First-principles data

RuAl (space group Pm-3m), free-standing 0.63 nm thick (110) film, 3 atomic layers, with 7.9 H atoms/nm² adsorbed in an ordered layer on the top face; RPBE on rescaled r2SCAN geometries (remark: not checked against measurements); hydrogen adsorption energy ΔE$_{ads}$ per adatom (referenced to ½ H$_{2}$, negative if favorable, without zero-point correction): -0.57 eV
molybdenum phosphide (space group P$\bar{6}$m2), isolated 0.84 nm thick (10$\bar{1}$0) slab, 6 atomic layers, unlike faces with the top one P-terminated, with 9.7 H atoms/nm² adsorbed in an ordered layer on the top face; r2SCAN (remark: not checked against measurements); hydrogen adsorption energy ΔE$_{ads}$ per adatom (referenced to ½ H$_{2}$, negative if favorable, without zero-point correction): -0.34 eV
iridium (space group Fm$\bar{3}$m), isolated 1.16 nm thick (100) slab, 6 atomic layers, with 6.7 H atoms/nm² adsorbed in an ordered layer on the top face; PBEsol on rescaled r2SCAN geometries (remark: not checked against measurements); hydrogen adsorption energy ΔE$_{ads}$ per adatom (referenced to ½ H$_{2}$, negative if favorable, without zero-point correction): -0.84 eV